First-principles data

hydroxyl-covered anatase TiO$_{2}$(001) with a terminal OH density of 4.7 × 10¹⁴ cm⁻², N atom (bonded to 2 C and Hf, and to Ti of the surface; one of 2 alike) of intact adsorbed Hf(NMe2)4, adsorption density 0.78 nm⁻² by r2SCAN ΔSCF on r2SCAN+rVV10 geometries (remark: not checked against measurements; the real surface's full reconstruction is left out; at best metastable, as a reacted form is lower) => N 1s XPS chemical shift vs. N bonded to 2 C and one Hf in gaseous tetrakis(dimethylamido)hafnium 0.38 eV, initial-state component of the N 1s XPS chemical shift with respect to N bonded to 2 C and Hf in gaseous tetrakis(dimethylamido)hafnium 1.84 eV, N 1s binding-energy shift due to final-state effects, relative to nitrogen bonded to 2 C and Hf in gaseous tetrakis(dimethylamido)hafnium -1.46 eV
clean (110) surface of molybdenum, N atom (bonded to 2 C and Hf, and to Mo of the surface; one of 3 alike) of intact adsorbed Hf(NEt2)4, adsorption density 0.65 nm⁻² by PBEsol ΔSCF on r2SCAN+rVV10 geometries (remark: not checked against measurements) => core-level N 1s binding-energy shift (relative to N bonded to 2 C and Hf in gaseous Hf(NEt2)4, after adding the adsorbate-free surface's work function) 0.80 eV
Si$_{3}$N$_{4}$ on polar Al$_{0.25}$Ga$_{0.75}$N surfaces, N atom (bonded to 3 Si at 1.65 to 2.01 Å; 1.6 Å from the defect's centre; 3.7 Å into the amorphous Si3N4 from the interface at the N face (000-1) of Al0.25Ga0.75N) at an N vacancy (charge +1; 2.3 Å into the amorphous Si3N4 from the interface at the N face (000-1) of Al0.25Ga0.75N) in a stack by r2SCAN ΔSCF on HSE06 geometries (remark: atoms' shifts narrowly missed their lab check; one small model of the interface; includes a wider rearrangement of the stack; a bond of the stack has broken; a lower structure may be missing) => defect-induced shift in the N 1s binding energy of the same atom 0.30 eV
(0001)-oriented β-Si$_{3}$N$_{4}$ with surface concentrations of 6.0 × 10¹⁴ NH$_{2}$/cm² and 6.0 × 10¹⁴ NH/cm², N atom (in a molecule with no bond to the surface; bonded to H, N and C; donating an H bond to N) of intact adsorbed benzotriazole, adsorption density 0.67 nm⁻² by PBEsol ΔSCF on r2SCAN+rVV10 geometries (remark: not checked against measurements) => core-level N 1s binding-energy shift (relative to N bonded to H, C and N in gaseous benzotriazole) -2.30 eV
hydroxylated (010) surface of β-Ga$_{2}$O$_{3}$ with OH densities of 5.8 nm⁻² (terminal) and 5.8 nm⁻² (bridging), N atom (in H3N2; bonded to H and N, and to Ga of the surface; accepting an H bond from O) of the adsorbed product of the step OH* + N2H4 → NHNH2* + H2O, adsorption density 0.73 nm⁻² by HSE06 ΔSCF on r2SCAN+rVV10 geometries (remark: not checked against measurements; the product may have lower forms) => N 1s BE shift (reference: N attached to N and 2 H in N$_{2}$H$_{4}$ vapor) -2.27 eV
hydroxylated α-Al$_{2}$O$_{3}$(0001) termination with 15.3 μ-OH/nm², N atom (in a molecule with no bond to the surface; bonded to 2 C and Si; accepting an H bond from O) of intact adsorbed SiMe3(NMe2), adsorption density 0.73 nm⁻² by HSE06 ΔSCF on r2SCAN+rVV10 geometries (remark: not checked against measurements) => ΔBE(N 1s) vs. N bonded to 2 C and 1 Si in Me3SiNMe2(g) -0.50 eV
(101) surface of α-cristobalite SiO$_{2}$ with a single-silanol density of 4.9 nm⁻², N atom (in C10H24N3O3W; bonded to C and W; one of 2 alike) of the adsorbed product of the step O-W(NtBu)2(NMe2)* + O3 → O-W(NtBu)2(NMeCH2-OOOH)* (earlier: W(NtBu)2(NMe2)2 binds at O-H and loses NMe2 as HNMe2), adsorption density 0.61 nm⁻² by HSE06 ΔSCF on r2SCAN+rVV10 geometries (remark: not checked against measurements; the product may have lower forms) => core-level N 1s binding-energy shift (relative to N bonded to C and W in gaseous W(NtBu)2(NMe2)2) 0.85 eV
bare Ru(0001), N atom (in C2H6N; bonded to 2 C, and to 2 Ru of the surface) of reacted Ta(NMe2)5 (split into C8H24N4Ta (on Ru) and C2H6N (on Ru)), coverage 0.99 per nm² by RPBE ΔSCF on r2SCAN+rVV10 geometries (remark: not checked against measurements; other products may be lower) => core-level N 1s binding-energy shift (relative to N bonded to 2 C and Ta in gaseous Ta(NMe2)5, a mean over 5 such atoms, after adding the adsorbate-free surface's work function) 0.61 eV